At the r²SCAN+rVV10 level, MgBe2Cl6 (space group C2/m) shows a min. optical phonon freq. of 59 cm⁻¹, a highest phonon frequency at Γ with the non-analytical term correction of 629 cm⁻¹, a total width Δω of the hyperbolic spectral ranges of 231 cm⁻¹ and an ω_min of the polar optical modes of 285 cm⁻¹. At the phonons alone in r²SCAN, at 300 K level, Zr2TcIn (space group #123) shows an electronic mean free path ℓ at room temperature of 12.3 nm. According to r2SCAN, Hf2OsSi2 (space group P4/mbm) has a density of 12.38 g/cm^3, a cohesive energy per atom of 6.92 eV atom⁻¹ and a density of states at the Fermi level of 0.295 per eV per atom. According to HSE06, HgF2 (space group Fm-3m) has a computed band-gap energy of 2.90 eV. According to r²SCAN, for one domain at 0 K, RbVB2O6 (space group #31) has a magnitude of the longitudinal piezoelectric coefficient d33 along c of 1.8 pC/N. At the r²SCAN+rVV10 level, Cs2PbI2F2 (space group #139) shows a ΔHf of -2.08 eV atom⁻¹. According to r2SCAN, BeCN2 (space group Cmc21) has a density of 2.70 g/cm^3 and a cohesive energy per atom of 5.84 eV atom⁻¹. At the r²SCAN+rVV10 level, PbReO4I (space group #146) shows a density of 5.54 g/cm^3, an energy relative to competing phases of 64 meV/atom and a cohesive energy per atom of 4.89 eV atom⁻¹. According to r²SCAN+D4, AsOBr (space group #5) has a ΔHf of -0.93 eV atom⁻¹. According to HSE06, Th2Sn2N2S3 (space group #166) has a ΔHf of -1.33 eV atom⁻¹. At the r²SCAN+rVV10 level, ReAlSi (space group #129) shows a ΔHf of -0.52 eV atom⁻¹. According to HSE06, LuAlF6 (space group #29) has a computed band-gap energy of 8.70 eV. At the HSE06 level, HfGe2O6 (space group R3) shows a computed band-gap energy of 6.07 eV. At the an independent-particle absorption spectrum (r²SCAN+rVV10, shifted to HSE06's gap) level, RbSnF3 (space group #59) (remark: on HSE06's gap) shows a constringence of 21.9 and a linear absorption coefficient at a wavelength of 240 nm of 53.15 per μm. At the r2SCAN level, K2Bi2Ta2WO12 (space group #7) (NM calculation) shows a density of 8.01 g/cm^3 and a cohesive energy per atom of 5.75 eV atom⁻¹. At the an optimally tuned hybrid (PBE-based) level, beta-magnesium arsenide (space group #164) shows a tuned short-range exact-exchange admixture of 28.2 % and a WF spread Ω for the orbital used to tune the hybrid of 3.30 Å².